ordered Hf0.5Ti0.5Ge (P2_1/m), on the lattice of HfTiSi2 by SCAN → N(E) within ~0.2 eV of E_F 0.217 states/eV per atom
corundum-type Ti2O3, +0.5% uniaxial strain along [11-20] by GFN1-xTB (tight binding) → N(E) within ~0.2 eV of E_F 1.802 states/eV per atom, strain energy per atom 0.155 meV atom⁻¹, axial stress under uniaxial loading (tensile positive) 0.869 GPa
Ag, at 7.5 GPa by vdW-DF → N(E) within ~0.2 eV of E_F 0.264 states/eV per atom, mean Fermi speed 14.43 10⁵ m/s, polarization-averaged intraband plasma energy 9.209 eV, product of resistivity and electron mean free path, averaged over directions 8.615 10⁻¹⁶ Ω m² [lab value: Ag (Fm-3m) at ambient pressure: plasma energy = 9.12 eV (Drude model)]
HfWTi3C5 (R3m), +3% uniaxial strain along [0001], other dimensions held by DFT-PBEsol → N(E) within ~0.2 eV of E_F 0.215 states/eV per atom, strain energy per atom 14.67 meV atom⁻¹, axial stress under uniaxial loading (tensile positive) 15.05 GPa
GeSn2 (P-3m1), at 1.5 GPa by DFT-PBE → N(E) within ~0.2 eV of E_F 0.094 states/eV per atom
KSrWNbO6 (F-43m) by DFT-PBE → N(E) within ~0.2 eV of E_F 0.244 states/eV per atom
TiMoC (P3m1) by DFT-PBE → N(E) within ~0.2 eV of E_F 0.632 states/eV per atom, mean Fermi speed 1.996 10⁵ m/s
WMoSb2 (P-6m2) by DFT-r2SCAN → N(E) within ~0.2 eV of E_F 0.429 states/eV per atom, mean Fermi speed 5.781 10⁵ m/s
Sc3LuN (Pm-3m) by WC → N(E) within ~0.2 eV of E_F 1.564 states/eV per atom
Pt2NiCu3 (Cm) by DFT (LDA) (remark: doubtful: the average over energy may be far from the value at the Fermi level itself, and can even change the other way) → N(E) within ~0.2 eV of E_F 0.773 states/eV per atom
PbC (R-3m) by DFT (LDA) → N(E) within ~0.2 eV of E_F 0.338 states/eV per atom, mean Fermi speed 7.725 10⁵ m/s
SnIn2Te4 (R-3m) by rev-vdW-DF2 → N(E) within ~0.2 eV of E_F 0.347 states/eV per atom
NiSn4 (Ccce) by DFT (LDA) (remark: doubtful) → N(E) within ~0.2 eV of E_F 0.366 states/eV per atom
TaMo2GeSi5 (Cm) by DFT (LDA) → N(E) within ~0.2 eV of E_F 0.308 states/eV per atom
ordered Nb0.5Ta0.5S2 (P2/m), at 1 GPa by r2SCAN+rVV10 → N(E) within ~0.2 eV of E_F 0.545 states/eV per atom
C15 Laves phase BaPd2 (Fd-3m), +2.4% biaxial strain in the (001) plane, other dimensions held by RPBE (remark: doubtful) → N(E) within ~0.2 eV of E_F 0.271 states/eV per atom
Heusler LiAg2Sn (Fm-3m) by revTPSS → N(E) within ~0.2 eV of E_F 0.226 states/eV per atom, mean Fermi speed 12.30 10⁵ m/s
Ga2TeS (P4/mmm), at 1 GPa by revTPSS → N(E) within ~0.2 eV of E_F 0.311 states/eV per atom, mean Fermi speed 9.541 10⁵ m/s
AuSn2Bi2 (C222), on the lattice of AuSn2Sb2 by r2SCAN+D3(BJ) → N(E) within ~0.2 eV of E_F 0.451 states/eV per atom
PtSn4 (Ccce), -3% uniaxial strain along [001] by DFT-PBEsol → N(E) within ~0.2 eV of E_F 0.365 states/eV per atom
ordered Zr0.5Ti0.5Si (Pmn2_1), -2.4% biaxial strain in the (001) plane by DFT-PBEsol → N(E) within ~0.2 eV of E_F 0.315 states/eV per atom
BaHfH6 (R-3m) by DFT-PBEsol → N(E) within ~0.2 eV of E_F 0.086 states/eV per atom
HfCo2PdSi4 (Pm), -2.25% biaxial strain in the (010) plane by DFT-PBEsol → N(E) within ~0.2 eV of E_F 0.487 states/eV per atom
CuNi2AuSn2 (P-3m1), on the lattice of CuPd2AuSn2 by DFT (LDA) → N(E) within ~0.2 eV of E_F 0.423 states/eV per atom